Cu3ZnAl2 [P4/mmm]; GAM; volume 13.4 Å³ per atom
K2Ba2AsP [P-4m2]; r²SCAN; static dielectric constant 9.8
TaNbRu4Pt2 [I4/mmm]; r²SCAN (remark: without LO-TO splitting); highest zone-center phonon frequency 245 cm⁻¹
Ti3Pt2PdZn2Al [Amm2]; r²SCAN; volume 15.0 Å³ per atom
MoNi2Al3 [P4/mmm]; PET-OMat-S (machine-learned potential); lowest optical phonon at the zone centre (negative if imaginary) 114.6 cm⁻¹
Sr3W2O9 [R-3m]; GGA-PBEsol; mean electron effective mass 0.71 electron masses
MgAg2SiTe4 [I-42m], -2% biaxial strain in the (100) plane; r²SCAN; lowest optical phonon at the zone centre (negative if imaginary) 30.22 cm⁻¹
AgRhSe2 [R-3m]; PET-OMAD-S (machine-learned potential); bulk modulus 83 GPa
wolframite-type scandium orthotantalate, (010) in-plane biaxial strain of +1.5%, no out-of-plane cell relaxation; HSE12s (remark: without LO-TO splitting); highest zone-center phonon frequency 832 cm⁻¹
VFeF6 [R-3], ε_biax = +1% in the (0001) plane; HSE06; net magnetic moment 0.38 μB per atom
CaLa2HfO6 [R3]; revPBE0+SOC; calculated smallest direct gap 7.099 eV
LaBr2I [Cmcm]; HSE06 (remark: doubtful: it relaxed to a cell whose proportions differ from the given one's by over 8%); formation energy -2.14 eV per atom